First-principles data

We ran ωB97M-V/SMD//B3LYP-D4 on the aqueous oxidation of the In-Sb bond of In(OH)2(H2O)-SbH2 (a cluster model of InSb) by Br2 (3 further explicit waters, etchant at 1 mol/L, multistep oxidation) (remark: this method missed its lab check; includes the metal's uptake of water; the metal may hold too few waters) and found that its electronic energy of the first intermediate relative to the separated reactants (with the bond whole and no new group other than water on the metal after the oxidant has split) is -265.4 kJ/mol, its electronic energy of the second intermediate relative to the separated reactants (with the bond whole and no new group other than water on the metal after the oxidant has split) is -285.8 kJ/mol, its electronic energy of the third transition state relative to the separated reactants (In-Sb breaks) is -265.3 kJ/mol and its electronic energy of the product complex relative to the separated reactants is -374.6 kJ/mol.
When HF2⁻-mediated Ga–N bond scission in the GaN model cluster Ga(OH)2(H2O)-NHGa(OH)2(H2O) in water (plus 3 explicit H2O, etchant conc. 1 M, route beginning with attachment of the incoming group to the metal) is calculated with ωB97M-V/SMD//B3LYP-D4 (remark: this method missed its lab check; includes the metal's uptake of water; the metal may hold too few waters; forms with a further bridge, which can be much lower, were left out), the electronic energy of the first intermediate relative to the separated reactants (with the bond whole and a new group other than water on the metal) is -99.9 kJ/mol and the electronic energy of the third transition state relative to the separated reactants (Ga-N breaks) is -67.3 kJ/mol.